{"compound": "*CH3N(CH3)CH2CN(CH)CH3 → *CH3N(CH2)CH2CN(CH)CH3 + *H on the Al/Co-terminated CoAl(110) facet", "method": "RPBE//rev-vdW-DF2", "remark": "not checked against measurements", "surface reaction energy ΔE, each adsorbate in its own cell [eV]": -0.18}
{"compound": "surface reaction SiBrCH3(ad) → CH3(ad) + SiBr(ad) on Si-terminated MoSi2(10-11) (hexagonal phase)", "method": "rev-vdW-DF2", "remark": "not checked against measurements", "surface reaction energy ΔE, each adsorbate in its own cell [eV]": -0.17}
{"compound": "methylated amorphous SiO2 with 2.8 × 10¹⁴ Si-CH3/cm² and 1.4 × 10¹⁴ OH/cm² (SiOCH model)", "system": "reaction O-H* + Ti(NMe2)4 → O-Ti(NMe2)3* + HNMe2 (Ti(NMe2)4 = tetrakis(dimethylamido)titanium), 1.45 nm² cell", "method": "HSE06-D3(BJ)//r2SCAN+rVV10", "remark": "not checked against measurements; one patch of a glass that a learned potential made; the slab may have a lower form", "reaction energy to the adsorbed products, relative to the separated reactants [eV]": -1.83, "reaction energy to the fully separated products, referenced to the separated reactants [eV]": -1.56, "E_des of the gaseous product [eV]": 0.27}
{"compound": "bare copper(111)", "system": "reaction C5HF6O2* + H2 → Hhfac + H* at a full inhibitor layer of hexafluoroacetylacetone (enol) (bound by Hhfac → C5HO2F6* + ½ H2; 2.7 per nm²), 1.48 nm² cell", "method": "RPBE//r2SCAN+rVV10", "remark": "r2SCAN+rVV10 missed its lab check on layers' densities and losses", "reaction energy to the adsorbed products, relative to the separated reactants [eV]": -1.09, "reaction energy to the fully separated products, referenced to the separated reactants [eV]": -1.96, "ΔE_rxn (separated reactants → separated products, surface annealed) [eV]": -1.86, "E_des of the gaseous product [eV]": -0.87}
{"compound": "the reaction MoO(CH3)Cl3* → MoOCl3* + CH3* on Mo(321)", "method": "r2SCAN+rVV10//rev-vdW-DF2", "remark": "this method puts whole depositions too far uphill", "surface reaction energy ΔE, each adsorbate in its own cell [eV]": -1.23}
{"compound": "decomposition of surface-bound C2H4 to surface-bound CH2CH and H on Ru(0001) with 9.8 coadsorbed CH per nm²", "system": "1.02 nm² cell", "method": "optB88-vdW//rev-vdW-DF2", "remark": "not checked against measurements", "surface reaction energy ΔE, each adsorbate in its own cell [eV]": -0.22}
{"compound": "Re(0001) with 1.0 F per nm² on its terrace", "system": "etch step *ReO3 + *F → ReO3F(g) (the Re is an adatom, and takes F from the terrace), 1.05 nm² cell", "method": "RPBE//r2SCAN+rVV10", "remark": "not checked against measurements; the product is barely a minimum", "surface reaction energy before product desorption [eV]": 0.66, "desorption energy of the volatile product [eV]": 0.09}
{"compound": "decomposition of surface-bound C2H4 to surface-bound CH2CH and H on Rh(111) with 4.0 coadsorbed CH per nm²", "system": "1.01 nm² cell", "method": "optB88-vdW//rev-vdW-DF2", "remark": "not checked against measurements", "surface reaction energy ΔE, each adsorbate in its own cell [eV]": 0.01}
{"compound": "*NH2 + *O → *NH + *OH on the mixed Co/Si-terminated CoSi(100) surface", "method": "RPBE//rev-vdW-DF2", "remark": "not checked against measurements", "surface reaction energy ΔE, each adsorbate in its own cell [eV]": 0.42}
{"compound": "reaction TaHCp2* → TaCp2* + H* on Si-terminated TaSi2(10-12)", "method": "optB88-vdW//rev-vdW-DF2", "remark": "this method puts whole depositions too far uphill", "surface reaction energy ΔE, each adsorbate in its own cell [eV]": 0.30}
{"compound": "the reaction Ru(CH3C(CH2)C(CH2)CH2)* → Ru* + CH3C(CH2)C(CH2)CH2* on Ru/Si-terminated CsCl-type RuSi(110)", "method": "rev-vdW-DF2", "remark": "this method puts whole depositions too far uphill", "surface reaction energy ΔE, each adsorbate in its own cell [eV]": 1.33}
{"compound": "β-Si3N4(0001) surface terminated with 6.0 Si-H and 6.0 NH groups per nm²", "system": "reaction Si-H* + SiMe3(NMe2) → Si-NMe2* + SiHMe3 (SiMe3(NMe2) = (dimethylamino)trimethylsilane), 1.50 nm² cell", "method": "optB88-vdW//r2SCAN+rVV10", "remark": "not checked against measurements", "reaction energy to the adsorbed products, relative to the separated reactants [eV]": -0.70, "reaction energy to the fully separated products, referenced to the separated reactants [eV]": -0.18, "E_des of the gaseous product [eV]": 0.52}
{"compound": "otherwise H-covered Si(001)-2×1 with unrebonded SB steps", "system": "reaction SiH2CH3* + H* → SiH2* + CH4(g) (elimination from an adsorbed fragment; the group's CH3 leaves with the other site's H) at two neighbouring atoms of a step's edge (Si-SiH2CH3 and Si-H), 4.73 nm² cell", "method": "rev-vdW-DF2//r2SCAN+rVV10", "remark": "not checked against measurements", "reaction energy to the separated products at the best site found [eV]": 0.85}
{"compound": "bare tungsten(110)", "system": "reaction Hf(NMe2)4 → Hf(NMe2)3* + NMe2* (Hf(NMe2)4 = tetrakis(dimethylamido)hafnium) at a full inhibitor layer of benzaldehyde (bound by benzaldehyde → C7H5O* + ½ H2; 2.0 per nm²), 1.48 nm² cell", "method": "r2SCAN+rVV10", "remark": "not checked against measurements; the inhibitors move aside, over an unknown barrier", "reaction energy to the adsorbed products, relative to the separated reactants [eV]": -1.83}
{"compound": "cleavage of adsorbed SiCl2OCH(CH2N(CH3)2)(CH3) into surface-bound 1-dimethylamino-2-propoxide and SiCl2 on the nickel-terminated (100) face of delta-Ni2Si (axes chosen so that b < a < c)", "system": "dmap: 1-dimethylamino-2-propoxide", "method": "RPBE//rev-vdW-DF2", "remark": "not checked against measurements", "surface reaction energy ΔE, each adsorbate in its own cell [eV]": 0.46}
{"compound": "SiOCN (amorphous, 11 at% H, model formula Si40O40N18C10H14)", "system": "reaction Si-N + HCl → Si-Cl + H-N of one molecule with one Si-N bond, at one 1.75 Å bond picked for a low product, with the attacked Si bonded to 2 O and 2 N, and the leaving N to 3 Si at angles of 125° and 126° to the bond", "method": "r2SCAN on r2SCAN+rVV10 geometries", "remark": "the same calculation in r2SCAN+rVV10 missed its lab check on reaction energies; the glass is a bond-switching model", "reaction energy relative to the gas-phase molecule and the pristine glass (negative = exothermic) [eV]": -0.85}
{"compound": "hydroxylated monoclinic HfO2(-111) with 2.3 terminal OH, 2.3 bridging OH and 2.3 H2O per nm²", "system": "etch step HBr(g) → Br (on 1 Hf) + H (on 1 O) (HBr splitting its H-Br bond, starting over Hf and O), 1.31 nm² cell", "method": "rev-vdW-DF2//r2SCAN+rVV10", "remark": "not checked against measurements", "ΔE from the separated reactants to the product [eV]": -1.36, "ΔE_rxn for the same dissociation from isolated reactants to the lowest-energy product located (not necessarily the bonding shown in the equation) [eV]": -1.39}
{"compound": "biaxially strained (+3.0%) clean Si(001)-(2×1)", "system": "reaction 2 Bi (top layer) → Bi2(g) + a dimer vacancy (desorption of a group V dimer) at the two atoms of one dimer (bare Bi and bare Bi), 2.51 nm² cell", "method": "RPBE//r2SCAN+rVV10", "remark": "not checked against measurements; its electronic state is in doubt", "reaction energy to the separated products [eV]": 4.71}
{"compound": "bare Co(0001)", "system": "reaction MoO2Br2 → MoO2Br* + Br*, 0.84 nm² cell", "method": "RPBE//r2SCAN+rVV10", "remark": "not checked against measurements", "reaction energy from the separated reactants to the adsorbed products, with the surface annealed [eV]": -1.09}
{"compound": "the reaction CH3N* → CH3* + N* on Si/Ti-terminated Ti5Si3(0001)", "method": "optB88-vdW//rev-vdW-DF2", "remark": "not checked against measurements; the program warned about an electronic state", "surface reaction energy ΔE, each adsorbate in its own cell [eV]": -1.31}
{"compound": "the reaction Ti(CH3NCH2)(N(CH3)2)* → Ti(N(CH3)2)* + CH3NCH2* on Al-terminated γ-TiAl(110)", "method": "optB88-vdW//rev-vdW-DF2", "remark": "this method puts whole depositions too far uphill", "surface reaction energy ΔE, each adsorbate in its own cell [eV]": 1.15}
{"compound": "the reaction Ta(NH2)Br2* → Ta(NH2)Br* + Br* on N-terminated ε-TaN(10-11)", "method": "optB88-vdW//rev-vdW-DF2", "remark": "this method puts whole depositions too far uphill", "surface reaction energy ΔE, each adsorbate in its own cell [eV]": -0.56}
{"compound": "non-crystalline Al2O3 with 7.2 surface OH groups per square nanometer", "system": "reaction OH* + pyrrole → NC4H4* + H2O, 1.11 nm² cell", "method": "rev-vdW-DF2//r2SCAN+rVV10", "remark": "not checked against measurements; one patch of a glass that a learned potential made; other bonds change too; the slab has a lower form", "reaction energy to the adsorbed products, relative to the separated reactants [eV]": 0.10, "reaction energy to the fully separated products, referenced to the separated reactants [eV]": 1.04, "E_des of the gaseous product [eV]": 0.94}
{"compound": "loss of SiH from adsorbed cyclo[C(CH2CH3)(SiH)CHCHCHCH] to give EtCp(ads) and SiH(ads) on IrSi(011) terminated by silicon (cell setting b < a < c)", "method": "rev-vdW-DF2", "remark": "not checked against measurements", "surface reaction energy ΔE, each adsorbate in its own cell [eV]": 0.19}